At the HISS level, interstitial hydrogen near the interface between amorphous HfO2 and monolayer WS2 (0.4 Å into the monolayer WS2 from interface 1, bonded to 1 O at charge +1, bonded to 1 Hf at charge -1) (remark: one site in one model; shallow levels aren't counted) shows a charge state of lowest formation energy for EF from Ev to Ec of monolayer WS2 of 1 e.